Computed values

Crystal, Case, Functional, Remark, Result
gaseous [NbF5]2, name: niobium pentafluoride dimer, binary-encounter-Bethe (BEB) theory on G0W0 levels//ωB97X-D3(BJ), not checked against measurements, 20 eV total electron ionisation (EI) cross-section 2.11 Å²; 30 eV total electron ionisation (EI) cross-section 7.75 Å²; 50 eV total electron ionisation (EI) cross-section 14.0 Å²; 70 eV total electron ionisation (EI) cross-section 16.9 Å²; 100 eV total electron ionisation (EI) cross-section 18.5 Å²; 200 eV total electron ionisation (EI) cross-section 17.3 Å²
HCHO* → HCO* + H* on Mo(110) precovered with 3.6 PF3/nm², surface cell area 1.12 nm², harmonic transition-state theory on r²SCAN+rVV10//rev-vdW-DF2, the same calculation in rev-vdW-DF2 missed its lab check on clean surfaces' barriers; any barrier to entering the layer is left out, "log10 of the reactive sticking coefficient at 300 °C, neglecting site blocking by the layer 0.0"
clean Ge(100)-p(2×2) with buckled dimers, "C atom (bonded to 3 H and C) of intact adsorbed BuSH, θ = 0.78 nm⁻²", r²SCAN ΔSCF on r²SCAN+rVV10 geometries, not checked against measurements, core-level C 1s binding-energy shift (relative to C bonded to 3 H and C in gaseous BuSH) -1.03 eV; initial-state part of the C 1s shift (relative to C bonded to 3 H and C in gaseous BuSH) 0.73 eV; final-state (screening) part of the C 1s shift (relative to C bonded to 3 H and C in gaseous BuSH) -1.76 eV
cleavage of the Si–Si bond in the Si cluster model Si(SiH3)F2-SiH3 by aqueous HF2⁻, "microsolvated with 1 extra H2O, 1 mol·L⁻¹ etchant, associative (via adduct)", ωB97M-V/C-PCM//B3LYP-D4, "this method missed its lab check; no saddle was found, so a constrained structure stands in for it; in ωB97M-V/SMD it lies below a neighboring minimum, so is no barrier from that side; with so few waters the separated reactants lie too high, so the etchant seems too reactive", "Gibbs energy of activation for TS1 measured from the separated reactants (Si-F formation and H transfer, 25 °C) 30.5 kJ mol⁻¹"
a-In-Zn-O (cation ratio In:Zn = 1:2), "O atom (of a hydroxyl; neighbours Zn at 2.00 Å (which has 5 O), In at 2.15 Å (5 O); H at 0.987 Å; 0.99 Å from the defect) at an O vacancy holding two H (charge +2; as one H on metal and a hydroxyl; the missing O was bonded to 2 In and 1 Zn; nearest metals Zn at 1.9 Å, In at 2.0 Å, In at 2.0 Å, In at 3.2 Å and Zn at 3.9 Å)", DFT-r2SCAN, such values missed their lab check; a learned potential made the glass, ¹⁷O C_Q -4.73 MHz; EFG asymmetry parameter η 0.71
a-Ga-Zn-O (cation ratio Ga:Zn = 1:1), "O atom (bonded to 2 Ga and 1 Zn; 3.39 Å from the defect) at an O vacancy (charge +2; the missing O was bonded to 2 Ga and 1 Zn; nearest metals Zn at 2.5 Å, Ga at 2.9 Å, Ga at 2.9 Å, Zn at 2.9 Å and Ga at 3.1 Å)", HSE06 on r²SCAN geometries, such values missed their lab check; a learned potential made the glass; includes a lasting rearrangement of the glass, ¹⁷O C_Q 5.99 MHz
gaseous Ga(CH2SiMe3)Cl2, name: dichloro(trimethylsilylmethyl)gallium, binary-encounter-Bethe (BEB) theory on G0W0 levels//ωB97X-D3(BJ), not checked against measurements, "electron-impact ionization rate constant (Maxwellian EEDF, Te = 2 eV) 4.7e-16 m³/s; electron-impact ionization rate constant (Maxwellian EEDF, Te = 3 eV) 4.5e-15 m³/s; electron-impact ionization rate constant (Maxwellian EEDF, Te = 5 eV) 3.2e-14 m³/s; electron-impact ionization rate constant (Maxwellian EEDF, Te = 10 eV) 1.8e-13 m³/s"
"Zn0.67Mg0.33O, layered hexagonal, buckling suppressed by constraint, In dopant on 4.17% and compensating V_cation on 2.08% of cation sites", "cell and ions relaxed to zero stress, single Zn29Mg16In2O48 SQS cell", DFT (LDA), not checked against measurements, unit-cell edge length a 3.423 Å; c lattice parameter 4.305 Å
cassiterite (SnO2), "In-on-Sn substitution, charge +1, spin 1, about C2v symmetry, nucleus: In with 6 O at 2.06 to 2.31 Å, part of the defect, 2.3 Å from the atom with the most spin", DFT-HSE06, -, indium-115 quadrupole coupling constant eQV_zz/h 228 MHz; EFG asymmetry parameter η 0.06; Voronoi spin population of the atom -0.009 electrons; integrated s spin density inside the atomic PAW sphere -0.004 electrons; p-orbital spin population in the atom's PAW sphere -0.008 electrons; d-orbital spin population in the atom's PAW sphere -0.002 electrons
perovskite BaTiO3 with 4 Nd for Ba and 4 Al for Ti in 8 formula units, "one quasi-random cell, stress-free, space group Cc, pseudocubic axes a ≤ b ≤ c", PBEsol on r²SCAN+rVV10 geometries, not checked against measurements, mean Born dynamical charge of barium in the a direction 2.87 e; average Ba Born charge Z* parallel to b 2.87 e; average c-axis Born charge of barium 2.92 e; mean Born dynamical charge of neodymium in the a direction 4.26 e; average Nd Born charge Z* parallel to b 4.26 e; average c-axis Born charge of neodymium 4.18 e
clean (110) surface of In0.5Ga0.5As, "surface Ga atom (bonded to 3 As, and to S of the adsorbate; 0.6 Å below the adsorbate-free surface's top heavy atom) beside intact adsorbed EtSH, θ = 0.69 nm⁻²", HSE06 ΔSCF on r²SCAN+rVV10 geometries, "its lab check passed, but had no case like this; the alloy is an ordered stand-in; its calibration, in a metal, may not carry over", "Ga 2p3/2 binding energy (referenced to the vacuum level of the adsorbate-free surface, calibrated to one measured line) 1121.89 eV"
N2 on hydroxylated β-Ga2O3(010) with 5.8 nm⁻² terminal and 5.8 nm⁻² bridging OH, 0.73 intact molecules per nm², RPBE-D3//r²SCAN+rVV10, not checked against measurements, "energy of adsorption, negative when adsorption is favorable -0.16 eV"